First-principles data

Calculations on GaNbS4 [P2/m] (-1% biaxial strain in the (100) plane) with PBE+D3(BJ) yield a calculated E_g of 0.00 eV.

With DFT (PBEsol), we obtain for Sn3Ge4Si3 [R3m] (+5.4% shear strain between [1-100] and [0001]) a calculated E_g of 0.00 eV.